tetragonal SnGe3 (space group No. 115) by r²SCAN+rVV10 => D(E) averaged from about 0.2 eV below to about 0.2 eV above EF 0.026 states/eV per atom, isotropic shear modulus μ (Hill approximation) 42.42 GPa, VRH Young's modulus 104.1 GPa, elastic stiffness c11 124.7 GPa, elastic stiffness c12 21.97 GPa, elastic stiffness c13 42.90 GPa
Mo2Ta2Se3Te5, free-standing 2D crystal, on the lattice of Mo2V2Se3Te5 by PBE => D(E) averaged from about 0.2 eV below to about 0.2 eV above EF 0.437 states/eV per atom